Compound, Case, Functional, Remark, Result
CH3CH(CH3)OH* → CH3CH(CH3)O* + H* on acac-precovered Ru(0001) (2.5 acac/nm²), "1.59 nm² cell, acac: acetylacetonate", r²SCAN+rVV10//rev-vdW-DF2, "the same calculation in rev-vdW-DF2 missed its lab check on clean surfaces' barriers; the barrier may be too high, as the path starts above the reactants' lowest state", activation energy from the adsorbed reactant 0.80 eV
reaction BH3* → BH2* + H* on Rh(211) precovered with 1.7 hfac per nm², "1.78 nm² cell, hfac: hexafluoroacetylacetonate", rev-vdW-DF2, this method missed its lab check on clean surfaces' barriers; the layer has a lower arrangement that the search missed; the search may have missed a lower arrangement of the layer, activation energy from the adsorbed reactant 0.26 eV; E_TS − E(separately adsorbed products) 0.59 eV
CH3OH* → CH3O* + H* on Ir(111) precovered with 7.8 CO/nm², 1.03 nm² surface supercell, rev-vdW-DF2, "this method missed its lab check on clean surfaces' barriers; the layer rearranges into a higher form than its reference, and a lower one may exist", "activation energy from the adsorbed reactant 0.76 eV; E_TS − E(separately adsorbed products) 0.57 eV; transition-state energy relative to the gas-phase reactant 0.36 eV; transition-state destabilization relative to the clean surface, both energies referenced to the gas (positive = less stable) 0.36 eV"
HCOOH* → CHOH* + O* on Mo(321) precovered with 1.2 C6H6/nm², 1.67 nm² surface supercell, RPBE//rev-vdW-DF2, -, activation energy from the adsorbed reactant 1.00 eV; E_TS − E(separately adsorbed products) 2.11 eV